Calculated properties

## SnSiC2 in P63mc, P substituting for C (next to 3 Si and 1 Sn), 1 in 16
r²SCAN+rVV10 results
calculated HOMO-LUMO gap: 0.000 eV